- Si vacancy near the Si2N2O/Si(001) interface, 9.0 Å into the Si from interface 2, at a site bonded to 4 Si: HSE06 (remark: one site in one model; this method missed its lab check) isotropic Si-29 hyperfine coupling constant of the atom with the largest spin density, charge state +1 -246.4 MHz
- interstitial O near the interface of SiO2 on Si(110), 3.2 Å into the amorphous SiO2 from interface 1, bonded to 2 Si at charge 0, bonded to 1 H + 1 Si at charge -2: HSE06 (remark: one site in one model; its rebonding leaves an atom further out short of a bond; this method missed its lab check) isotropic Si-29 hyperfine coupling constant of the atom with the largest spin density, charge state -1 -314.9 MHz
- V_Si(H)_2 complex in the near-interface region of Si4O5N2 on Si(001), 3.4 Å into the Si from interface 1: HSE06 (remark: one site in one model; this method missed its lab check) isotropic Si-29 hyperfine coupling constant of the atom with the largest spin density, charge state -1 -445.9 MHz
- an O vacancy near the interface of SiO2 on 4H-SiC(1-100), 4.4 Å into the amorphous SiO2 from interface 1, at a site bonded to 2 Si: HSE06 (remark: one site in one model; this method missed its lab check) isotropic Si-29 hyperfine coupling constant of the atom with the largest spin density, charge state +1 -1186.6 MHz
- interstitial O near the SiO2/Si0.5Ge0.5(001) interface, with Si0.5Ge0.5 strained to match Si, 0.1 Å into the Si0.5Ge0.5 from interface 1, bonded to 2 Si at charge 0, bonded to 2 Si at charge -2: HSE06 (remark: one site in one model; its rebonding leaves an atom further out short of a bond; this method missed its lab check) isotropic Si-29 hyperfine coupling constant of the atom with the largest spin density, charge state -1 -300.8 MHz
- N on Si's site near the interface of pseudomorphic Si0.75Ge0.25 on Si(001), 7.2 Å into the Si from interface 1, at a site bonded to 4 Si: HSE06 (remark: one site in one model; this method missed its lab check) isotropic Si-29 hyperfine coupling constant of the atom with the largest spin density, charge state 0 -246.0 MHz
- Si_Al near the a-Al2O3/a-SiO2 interface, 4.9 Å into the amorphous Al2O3 from interface 2, at a site bonded to 5 O: HSE06 (remark: one site in one model; this method missed its lab check) isotropic Si-29 hyperfine coupling constant of the atom with the largest spin density, charge state 0 -1602.2 MHz
- V_Ge center in the near-interface region of SiO2-on-Si0.75Ge0.25(110) with Si0.75Ge0.25 strained in plane to Si, 4.8 Å into the Si0.75Ge0.25 from interface 1, at a site bonded to 1 Ge + 3 Si: HSE06 (remark: one site in one model; the defect moves or rebonds away from this site; its rebonding leaves an atom further out short of a bond; this method missed its lab check) isotropic Si-29 hyperfine coupling constant of the atom with the largest spin density, charge state -3 -440.8 MHz
- O-decorated V_N near the interface between Si3N4 and the polar Al0.25Ga0.75N surfaces, 1.4 Å into the amorphous Si3N4 from interface 2, the N face, (000-1), of Al0.25Ga0.75N against Si3N4: HSE06 (remark: one site in one model; this method missed its lab check) isotropic Si-29 hyperfine coupling constant of the atom with the largest spin density, charge state 0 -896.1 MHz
- In dangling bond (backed by two P and one O) with Si in place of the In near the interface of Al2O3 on In-terminated InP(001), 0.4 Å into the InP from interface 1, the upper cation-terminated (001) face of InP against Al2O3: HSE06 (remark: one site in one model; this method missed its lab check) isotropic Si-29 hyperfine coupling constant of the atom with the largest spin density, charge state -1 -167.6 MHz
- interstitial H atom near the interface of a HfSiO4 layer on Si(001), 0.2 Å into the amorphous HfSiO4 from interface 1, the upper (001) face of Si against HfSiO4, bonded to 1 Si at charge +1, bonded to 1 Si at charge -1: HSE06 (remark: one site in one model; its rebonding leaves an atom further out short of a bond; this method missed its lab check) isotropic Si-29 hyperfine coupling constant of the atom with the largest spin density, charge state 0 -381.0 MHz